Calculated properties

[LAK ΔSCF on r²SCAN geometries] InGaZnO4 with an amorphous structure, Zn atom (neighbours O at 1.92, 2.00 and 2.01 Å; H at 1.75 Å; nearest metal In at 2.96 Å; 1.75 Å from the defect) at interstitial H (charge -1; as H on metal; nearest metals Zn at 1.7 Å, In at 2.1 Å, Zn at 2.9 Å, Ga at 3.0 Å and In at 3.2 Å) (remark: not checked against measurements; a learned potential made the glass; usually not the lowest form at this charge; includes a lasting rearrangement of the glass; without the cell's charged background, about 0.2 eV higher per unit of positive charge): core-level Zn 2p binding-energy shift (relative to its element's mean in the defect-free film) = 0.17 eV
[r²SCAN+rVV10] am-SiO2 with a surface OH concentration of 4.1 per nm², Ru atom (in a molecule with no bond to the surface; bonded to 10 C) of intact adsorbed RuCp2, adsorption density 0.69 nm⁻² (remark: one small patch, and a learned potential made the glass; the surface is metastable, as it has a lower form): shortest bond length Ru-C = 2.18 Å, longest bond length Ru-C = 2.20 Å, height above the adsorbate-free surface's top heavy atom = 1.3 Å